DFT results

When AlHfTaO₆ (space group Fdd2, #43) is calculated with PBE, the density is 7.07 g/cm³, the energy above competing phases is 40 meV/atom and the cohesive energy is 7.14 eV/atom.
When K4ZnSb2 (space group R-3m) is calculated with r²SCAN+rVV10, the density is 2.64 g/cm³, the energy above competing phases is 7 meV/atom and the cohesive energy is 2.11 eV/atom.
We ran r²SCAN on PdTh₂O₅ (space group C2/m, #12) and found that its density is 9.45 g/cm³, its energy above competing phases is 111 meV/atom and its cohesive energy is 6.93 eV/atom.
We ran PBE on high-temperature tetragonal niobium oxide phosphate and found that its density is 3.82 g/cm³, its energy above competing phases is 25 meV/atom and its cohesive energy is 6.19 eV/atom.